First-principles data

Crystal; Case; Functional; Remark; Stable charge state at the VBM of Si0.75Ge0.25 [e]; Stable charge state for the Fermi level at the Si0.75Ge0.25 conduction band minimum [e]
N on Si's site near the interface of SiO2 on Si0.75Ge0.25(001) strained to Si; in the Si0.75Ge0.25, 2.4 Å away from interface 1; HSE; "one site in one model; shallow levels aren't counted; includes a wider rearrangement of the stack"; 0.00; -1